{"formula": "trigonal Ba2SrTi3O9", "sg": "P-3m1", "xc": "TPSS", "remark": "doubtful: it includes the strain energy of another functional's geometry", "formation energy referenced to the Pm-3m phases of BaTiO3 and SrTiO3 [meV atom⁻¹]": 4.580}